compound & case & theory & remark & core-level C 1s binding-energy shift (relative to C bonded to 2 H, O and C in gaseous APTES) [eV] \\
\hline
amorphous SiO2 with 4.1 Si-CH3 per nm² & C atom (in a molecule with no bond to the surface; bonded to 2 H, O and C; one of 3 alike) of intact adsorbed (3-aminopropyl)triethoxysilane, coverage 0.69 per nm² & HSE06 ΔSCF on r²SCAN+rVV10 geometries & not checked against measurements; one small patch, and a learned potential made the glass & -0.19 \\